Simulation summary

## Lu<sub>4</sub>Sc<sub>4</sub>GaAl<sub>7</sub>O<sub>24</sub> (space group P-1)
HSE06 results
mass density: 6.51 g/cc
energy above the convex hull of competing phases: 48 meV atom⁻¹